{"formula": "U2Ta3Ge4", "sg": "Pnma", "xc": "r2SCAN meta-GGA", "mean U Bader volume [Å³]": 21.0, "mean Ta Bader volume [Å³]": 16.6, "mean Ge Bader volume [Å³]": 19.6}
{"formula": "MgNi3Si6", "sg": "R-3m", "xc": "r2SCAN meta-GGA", "electric field gradient Vzz at Mg [×10²¹ V/m²]": -1.95, "quadrupole asymmetry parameter for magnesium": 0.00, "absolute value of the nuclear quadrupole coupling constant of magnesium [MHz]": 9.37, "frequency of the uppermost Mg NQR line [MHz]": 2.81}
{"formula": "Sc2Se", "sg": "P63/mmc", "xc": "r2SCAN meta-GGA", "electric field gradient Vzz at Sc [×10²¹ V/m²]": -1.58, "quadrupole asymmetry parameter for scandium": 0.00, "absolute value of the nuclear quadrupole coupling constant of scandium [MHz]": 8.41, "frequency of the uppermost Sc NQR line [MHz]": 1.80, "electric field gradient Vzz at Se [×10²¹ V/m²]": 5.78, "quadrupole asymmetry parameter for selenium": 0.00}
{"formula": "PuP2O6F2", "sg": "C2/m", "xc": "r2SCAN+rVV10", "mean net atomic charge of Pu from Bader analysis [e]": 2.72, "mean net atomic charge of P from Bader analysis [e]": 3.92, "mean net atomic charge of O from Bader analysis [e]": -1.48, "mean net atomic charge of F from Bader analysis [e]": -0.84}
{"formula": "Ca2ZnP2", "sg": "Cmc21", "xc": "r2SCAN meta-GGA", "E(VB) − E(VB−1) [eV]": 0.05}
{"formula": "CaMg3Ir", "sg": "P21/m", "xc": "r2SCAN meta-GGA", "5d orbital population per Ir atom (occupied states)": 8.8, "occupied Ir 5d band center relative to the Fermi level [eV]": -2.03}
{"formula": "C7H3O2N2Cl", "sg": "P-1", "xc": "r2SCAN + spin-orbit coupling", "electronic band gap at the r2SCAN+SOC level [eV]": 2.83}
{"formula": "BaSc2Sb2O", "sg": "P4/mmm", "xc": "r2SCAN+rVV10", "theoretical E_gap with SO coupling [eV]": 0.00}